Calculated properties

MoBr$_2$* decomposition to MoBr* + Br* over Mo/N-terminated β-Mo$_2$N(001) by RPBE//rev-vdW-DF2 -> activation barrier from the adsorbed reactant 0.51 eV
BN(CH$_3$)$_2$(a) → N(CH$_3$)$_2$(a) + B(a) on the Mo(321) facet by RPBE//rev-vdW-DF2 -> activation barrier from the adsorbed reactant 1.08 eV
Ta(NH$_2$)(HF)F* decomposition to Ta(NH$_2$)F* and HF* over the N-terminated (10$\bar{1}$1) facet of epsilon-TaN by rev-vdW-DF2 (remark: this method missed its lab check; freeing the products takes more than this barrier; a reactant or product has no intact minimum) -> activation barrier from the adsorbed reactant 0.04 eV
CCHCHCCCHO(a) → CCHCHCCCO(a) + H(a) on the Rh(211) facet by optB88-vdW//rev-vdW-DF2 (remark: the same calculation in rev-vdW-DF2 missed its lab check) -> activation barrier from the adsorbed reactant 0.76 eV
AlH(CH$_3$)$_2$Br* → AlH(CH$_3$)Br* + CH$_3$* reaction on aluminum-terminated γ-TiAl(110) by r2SCAN+rVV10//rev-vdW-DF2 (remark: the same calculation in rev-vdW-DF2 missed its lab check; a bond is so stretched that an adsorbate may be little more than its pieces; the slab's lower magnetic state isn't used; further bonds break past the saddle) -> activation barrier from the adsorbed reactant 0.40 eV
decomposition CH$_3$O* → CH$_3$* + O* over MnP-structured RhSi (011), Si termination, axes b < a < c by RPBE//rev-vdW-DF2 -> activation barrier from the adsorbed reactant 2.38 eV
CH$_3$O(ads) → CH$_3$(ads) + O(ads) on NiSi(010) (Ni/Si termination, b < a < c) by optB88-vdW//rev-vdW-DF2 (remark: the same calculation in rev-vdW-DF2 missed its lab check) -> activation barrier from the adsorbed reactant 1.31 eV
surface reaction SiCl$_2$N(C(CH$_3$)(NCH$_3$))(CH$_3$)(ads) → Me-amd(ads) + SiCl$_2$(ads) on CoSi$_2$(111) (Si termination), Me-amd: N,N'-dimethylacetamidinate by RPBE//rev-vdW-DF2 -> activation barrier from the adsorbed reactant 0.81 eV
CNC(CH3)NC(ads) → CH3CNC(ads) + CN(ads) on Ru(10-15) by rev-vdW-DF2 (remark: this method missed its lab check) -> activation barrier from the adsorbed reactant 0.61 eV
reaction OH* → H* + O* on Mo/Si-terminated tetragonal MoSi2(110) by r2SCAN+rVV10//rev-vdW-DF2 (remark: the same calculation in rev-vdW-DF2 missed its lab check) -> activation barrier from the adsorbed reactant 0.79 eV
the reaction TiCpCl3* → TiCl3* + (Cp)* on Si-terminated C54-TiSi2(111) by optB88-vdW//rev-vdW-DF2 (remark: the same calculation in rev-vdW-DF2 missed its lab check; DFT didn't follow the whole path) -> activation barrier from the adsorbed reactant 1.06 eV, energy of the transition state relative to the gas-phase reactant 0.34 eV
ligand detachment from adsorbed Ir(cyclo[C(CH$_2$)CHCHCHCH])(cod) to form Ir(cod)* and cyclo[C(CH$_2$)CHCHCHCH]* on Ir(111), cod: 1,5-cyclooctadiene by rev-vdW-DF2 (remark: this method missed its lab check) -> activation barrier from the adsorbed reactant 0.43 eV
the reaction SiH3CH3* → SiH2CH3* + H* on Si-terminated PtSi(011) (axes b < a < c) by RPBE//rev-vdW-DF2 (remark: the reactant is unbound in this method, so this means little) -> activation barrier from the adsorbed reactant 0.42 eV
decomposition of adsorbed CHCHCH to adsorbed C$_2$H$_2$ and adsorbed CH on Al/Ir-terminated IrAl(110) by r2SCAN+rVV10//rev-vdW-DF2 (remark: the same calculation in rev-vdW-DF2 missed its lab check; a much lower path may exist) -> activation barrier from the adsorbed reactant 1.31 eV
TiHN* → TiN* + H* on the N/Ti-terminated TiN(100) surface by RPBE//rev-vdW-DF2 -> activation barrier from the adsorbed reactant 1.41 eV
reaction Ni(dmap)2* → Ni(CH3N(CH2)CH2CH(CH3)O)(dmap)* + H* on Ni-terminated δ-Ni2Si(100) (axes b < a < c), dmap: 1-dimethylamino-2-propoxide by r2SCAN+rVV10//rev-vdW-DF2 (remark: the same calculation in rev-vdW-DF2 missed its lab check) -> activation barrier from the adsorbed reactant 1.20 eV, energy of the transition state relative to the gas-phase reactant -1.84 eV
splitting of Ta(C$_2$H$_4$)(CH$_3$)$_3$Cl* into Ta(CH$_3$)$_3$Cl* and C$_2$H$_4$* on the Al$_3$Ta(110) surface with aluminum as the outermost layer by rev-vdW-DF2 (remark: this method missed its lab check; a lower path, on which other bonds change too, may exist) -> activation barrier from the adsorbed reactant 1.47 eV
breakdown of CF$_3$C(O)$_2$CHC(O)CF(O)O already adsorbed on copper (111) into CF$_3$C(O)$_2$CHCO* and OCFO* by r2SCAN+rVV10//rev-vdW-DF2 (remark: the same calculation in rev-vdW-DF2 missed its lab check) -> activation barrier from the adsorbed reactant 0.75 eV
reaction Ti(CH3)* → Ti* + CH3* on Si-terminated TiSi(210) (axes b < c < a) by optB88-vdW//rev-vdW-DF2 (remark: the same calculation in rev-vdW-DF2 missed its lab check) -> activation barrier from the adsorbed reactant 1.00 eV
SiHCH$_2$CHCH$_2$* → CH$_2$CHCH$_2$* + SiH* step on the Si-terminated IrSi(011) surface, indexed with b < a < c by optB88-vdW//rev-vdW-DF2 (remark: the same calculation in rev-vdW-DF2 missed its lab check) -> activation barrier from the adsorbed reactant 0.53 eV
*SiClCH3 → *SiCH3 + *Cl on t-WSi2(112) (tetragonal phase, Si-terminated) by RPBE//rev-vdW-DF2 -> activation barrier from the adsorbed reactant 0.32 eV
Ti(CH$_3$CH(CH$_2$)CH$_3$)I3* → Ti(CH$_3$C(CH$_2$)CH$_3$)I3* + H* on the Al-terminated Al$_3$Ti(110) surface by r2SCAN+rVV10//rev-vdW-DF2 (remark: the same calculation in rev-vdW-DF2 missed its lab check; may include the slab's own magnetism; further bonds break past the saddle) -> activation barrier from the adsorbed reactant 1.21 eV
H atom transfer from adsorbed AlH$_3$Cl to the Al-terminated RuAl(100) surface, leaving AlH$_2$Cl* by RPBE//rev-vdW-DF2 -> activation barrier from the adsorbed reactant 0.93 eV
reaction cyclo[C(CH3)(SiI)CHCHCHCH]* → (MeCp)* + SiI* on Si-terminated ZrSi2(021) (axes c < a < b) by RPBE//rev-vdW-DF2 -> activation barrier from the adsorbed reactant 0.17 eV